DFT results

| Formula | System | Theory | Remark | Change in electron barrier height, ΔΦB,n (positive = higher EWF) [eV] |
|---|---|---|---|---|
| H_i in an m-HfO2(010) stack with TiN(001) electrodes on both sides | host: monoclinic HfO2, distance from electrode surface plane: 4.2 Å at interface 1, defects per unit area: 9.4×10¹³ cm⁻² | LAK | one site in one model; includes another atom's leaving its site; includes a wider rearrangement of the stack; only its sign was checked against measurements | 0.30 |